DFT results

HSE12s predicts that the (100) face of La-Ir-Ga compound La5IrGa2 (Pbam) (11.9 Å film) (remark: doubtful: it includes the strain energy of another functional's geometry) has a specific surface energy of 0.71 J m⁻².

GGA-PBEsol predicts that Al-site Sb (Sb_Al) (next to 3 C) in Al8 C3 N4 (R-3m) (1 in 24) has a ΔE_sub of 3.55 eV.